Simulation summary

* hydroxyl-covered monoclinic HfO<sub>2</sub>(-111) with OH densities of 2.3 nm⁻² (terminal) and 2.3 nm⁻² (bridging), Cr atom (in C5CrO5; bonded to 5 C, and to O of the surface) of the adsorbed product of the step Cr(CO)6 → Cr(CO)5* + CO, coverage 0.76 per nm²: HSE06 ΔSCF on r²SCAN+rVV10 geometries (remark: its lab check passed, but had no case like this; its calibration, in a metal, may not carry over; the product may have lower forms; less sure for a transition metal in a compound) core-level Cr 2p3/2 binding energy (from the vacuum level of the adsorbate-free surface, calibrated to one measured line) 580.41 eV